[r2SCAN+rVV10] P4_2/mnm Ti2N(111)/R-3m Ba3V2O8(01-15) stack (remark: this method failed a lab check: work of separation): work of separation per unit area = 2.05 J/m^2
[r2SCAN+rVV10 with HSE06 band edges] I-42d SiO2(110)/Fm-3m CdF2(111) heterointerface: valence-band offset (SiO2 minus CdF2) = 0.77 eV, conduction-band offset (SiO2 minus CdF2) = 3.37 eV
[r2SCAN] Pt3Sn on top of AlGaN2(10-10): interfacial energy = 1.80 J/m^2
[r2SCAN+rVV10] Pm-3m LuMg(100)/Fm-3m SrS(100) stack: shortest nearest-neighbour distance across the interface = 2.70 Å, interface dipole potential step ΔV = 1.32 eV
[r2SCAN with HSE06 band edges] Tl on top of Si(001): barrier height ΦBn = 0.66 eV, barrier height ΦBp = 0.46 eV
[r2SCAN with HSE06 band edges] Nb3Os on top of Ge(110) (remark: this method failed its lab check): barrier height ΦBn = 0.60 eV, barrier height ΦBp = 0.06 eV
[r2SCAN+rVV10] C2/m TiO(20-1)/R-3m NaRhO2(10-14) stack: shortest nearest-neighbour distance across the interface = 1.84 Å, interface dipole potential step ΔV = -0.70 eV
[r2SCAN+rVV10] P6_3/m Nb3Se4(10-10)/Pm-3m Sr3SnO(100) stack: work of separation per unit area = 1.50 J/m^2, shortest nearest-neighbour distance across the interface = 2.96 Å, work function difference (Nb3Se4 minus Sr3SnO) = 2.04 eV
[r2SCAN+rVV10] Ir(111)/NiSi(210) (MnP structure) stack (remark: this method failed its lab check): interface separation energy = 4.04 J/m^2, W_adh (upper limit 2 × metal surface energy) = 4.04 J/m^2, θc = 67 deg
[r2SCAN] S in place of Ge or Si at the interface of NiSi0.5Ge0.5(010) on Si0.5Ge0.5(001), 1.62×10¹⁴ per cm² (remark: a lone dopant may differ; an idealized interface; this method failed its lab check): energy to transfer the dopant from the Si0.5Ge0.5 interior to the interface = -1.56 eV, energy to transfer the dopant from the NiSi0.5Ge0.5 interior to the interface = -0.66 eV, partitioning energy (bulk NiSi0.5Ge0.5 minus bulk Si0.5Ge0.5) = -0.90 eV, change in n-type Schottky barrier height (doped − undoped) = -0.02 eV
[r2SCAN] Zr_Ti at the C49-TiSi2(021)/Si(110) interface, 0.6×10¹⁴ atoms/cm² (remark: the contact is strongly strained; an idealized interface; this method failed its lab check): segregation energy from bulk C49-TiSi2 = -0.64 eV
[r2SCAN+rVV10] F-43m BeSe(100)/P4_2/mnm RuIn3(100) stack: work of separation per unit area = 1.23 J/m^2, shortest nearest-neighbour distance across the interface = 2.17 Å, interface dipole potential step ΔV = 0.25 eV
[r2SCAN+rVV10 with HSE06 band edges] Fm-3m RbBr(100)/I-42d ZnSiAs2(100) heterointerface: valence-band offset (RbBr minus ZnSiAs2) = -1.51 eV, conduction-band offset (RbBr minus ZnSiAs2) = 2.15 eV
[r2SCAN] Pt2Si on top of Si(110), with As segregated at the interface: interfacial energy = 0.46 J/m^2
[r2SCAN+rVV10] Al(001)/Ti-terminated Ti5Si3(0001) (Mn5Si3 structure) stack (remark: this method failed its lab check): interface separation energy = 3.10 J/m^2, W_adh (upper limit 2 × metal surface energy) = 2.39 J/m^2, θc = 0 deg
[r2SCAN+rVV10] P4/mmm MnGa(001) on P-4m2 InGaP2(001) [zincblende (100)] (remark: this method failed a lab check: work of separation): work of separation per unit area = 2.14 J/m^2